Formula, Symmetry, System, Method, Remark, Vertical photoluminescence energy for electron capture at charge 0 [eV], Vertical absorption energy for exciting an electron from the defect at charge -1 to the conduction band [eV]
monoclinic HfO2, P21/c, "As on Hf's site, net spin 1 μB at charge 0 and 0 μB at charge -1", DD-r2SCAN, one charge is never the lowest (negative U); such values missed their lab check, 2.96, 5.32